First-principles data

hexagonal Ti₂Fe₃Ga (space group P6₃/mmc), lattice parameters set to Zr₂Fe₃Ga values by PW91 (remark: doubtful) → calculated band gap 0.0 eV
rhombohedral NaYF₄ (space group R3̄m) by PBEsol → volume 14 Å³/atom
Ga3AlAs4 (space group Pmm2), +2% biaxial strain in the (100) plane by PBE (remark: doubtful: the gap is so narrow that the bands may be inverted) → hole mass (harmonic mean over directions) 0.047 m_e
tetragonal ScBiO₂Se (space group I4mm) by MACE-MPA-0 (machine-learned potential) (remark: without LO-TO splitting) → highest zone-center phonon frequency 486 cm-1